With ωB97M-V//ωB97X-D3(BJ), we obtain for the gas-phase dissociative ionization e⁻ + SeHEt → SeH⁺ + C2H5 + 2 e⁻ (remark: not checked against measurements) a 0 K thermochemical limit for the reaction of 12.35 eV. With transition-state theory on r²SCAN+rVV10, we obtain for the reaction Hf(NMe2)4 → Hf(NMe2)3* + NMe2* (Hf(NMe2)4 = tetrakis(dimethylamido)hafnium) at a full inhibitor layer of butylphosphonic acid (bound by BuPO3H2 → PC4H10O3* + ½ H2; 5.7 per nm²) on clean (0001) facet of Ru (1.57 nm² supercell, gas pressure 10 Pa) (remark: not checked against measurements; a structure isn't fully relaxed; a surface atom is drawn up, over an unknown barrier; from a constrained structure, not a true saddle; the reference layer relaxed to a lower form; with estimated vibrations) a log10 of the frequency factor for reaction of the adsorbed molecule in s⁻¹ at 250 °C of 8.6 and a lg(k/s⁻¹) for the reaction starting from the adsorbed state, 250 °C of -55.1. With HSE06 on r²SCAN geometries, we obtain for an O atom (bonded to 1 In, 1 Ga and 1 Zn at 1.86 to 2.08 Å) in amorphous InGaZnO₄ with a low mass density of 5.53 g cm⁻³ (pristine, quenched model 6) (remark: such values missed their lab check; a learned potential made the glass) a ¹⁷O quadrupole coupling C_Q (eQV_zz/h) of 5.14 MHz. Calculations on nitrogen incorporated on the oxygen sublattice in ferroelectric orthorhombic ZrO₂ (substitutional site 4a, first coordination shell 3 × Zr and 1 × O, average site-to-neighbour distance 2.23 Å) with HSE06 (remark: a further charge may be stable; not checked against measurements) yield a lowest stable charge state q of -1 e.